Simulation summary

Formula, Symmetry, Case, Theory, Remark, Result
rhombohedral BaCoF6, "R-3m, #166", "neutral point defect V_Co, simulation box of 32 atoms", r2SCAN+rVV10, "doubtful: the run may have ended in a false, metastable or unconverged electronic or spin state", net spin moment of the cell 7 μB; largest spin moment on one atom 1.179 μB
cubic ScMnRh2, "Fm-3m, #225", "point defect Au_Rh, 1 of 16 replaced", HSEsol, doubtful, net spin moment of the cell 38.73 μB
LaBiO2Te, I4mm, "Pb substituting for Bi, 1 in 5", PBEsol+D3(BJ), "doubtful: the moment doesn't fit the electron count, so bands are partly filled on this k-mesh", net spin moment of the cell 0.709 μB; largest spin moment on one atom 0.073 μB
hexagonal Rb2NaP, "P63/mmc, #194", "neutral point defect V_Rb, simulation box of 32 atoms", r2SCAN+D4, doubtful, net spin moment of the cell 0.111 μB; largest spin moment on one atom 0.104 μB
monoclinic LiFeAs2O7, "C2, #5", "point defect Bi_As, 1 of 6 replaced", PBEsol, -, net spin moment of the cell 15 μB; largest spin moment on one atom 3.967 μB
trigonal Cd7ZnSe5Te3, "P3m1, #156", "neutral point defect V_Cd (site 6 of 7), simulation box of 48 atoms", PBEsol, doubtful, net spin moment of the cell 0.163 μB; largest spin moment on one atom 0.031 μB
orthorhombic B5N3P2, "Imm2, #44", "neutral point defect V_B (next to 3 N), simulation box of 70 atoms", r2SCAN, -, net spin moment of the cell 1 μB; largest spin moment on one atom 0.234 μB
cubic MgV4S8, "F-43m, #216", "point defect P_S (4-fold site), 1 of 32 replaced", optPBE-vdW, -, net spin moment of the cell 22.97 μB; largest spin moment on one atom 1.457 μB